DFT results

Formula, Theory, Remark, Upper bound on log10(k∞/s⁻¹) at 200 °C, Upper bound on log10(k∞/s⁻¹) at 300 °C, Upper bound on log10(k∞/s⁻¹) at 400 °C
the gas-phase reaction TaCl4(OtBu) → TaCl3(OtBu) + Cl, a collision-limit estimate on ωB97M(2)//PBE0-D3(BJ), not checked against measurements, -24.4, -17.1, -11.9